{"formula": "HfTe", "sg": "I41md", "xc": "PET-OMat-S (machine-learned potential)", "total energy with respect to the P6̄m2 structure [meV atom⁻¹]": 30.34}
{"formula": "ZrTiN2", "sg": "P4/mmm", "xc": "HSE", "remark": "doubtful: it includes the strain energy of another functional's geometry", "total energy with respect to the P6̄m2 structure [meV atom⁻¹]": -47.87}